First-principles data

clean TiN(100) surface, bis(1-dimethylamino-2-propoxo)copper adsorbed on a full inhibitor layer of aniline (bound by aniline → C6H6N* + ½ H2; 4.5 per nm²), supercell area of 1.78 nm² by r2SCAN+rVV10 (remark: its electronic state is in doubt) → minimum Cu(molecule)–H(inhibitor) distance 2.54 Å, z-position of the precursor Cu relative to the top heavy atom of the undisturbed layer 3.4 Å, Bader charge of the adsorbate 0.02 e